DFT results

Formula, System, Functional, Remark, "Formation energy relative to Ru(s), CH4(g), H2O(g) and H2(g) [eV]"
Ru(CO) adsorbed on Al-terminated RuAl(100) precovered with 16.7 O per nm², 1.07 nm² cell, r²SCAN+rVV10//rev-vdW-DF2, the same calculation in rev-vdW-DF2 missed its lab check on clean surfaces; the surface itself rearranges; the layer rearranges into a lower form than its reference; the layer has a lower arrangement that the search missed, 3.10